formula	space group	functional	remark	energy relative to the composition-weighted average of TlAlBr4 and InAlBr4 in their C2/m forms [meV/atom]
TlInAl2Br8	P-1	r2SCAN+rVV10	doubtful: it includes the strain energy of another functional's geometry	0.185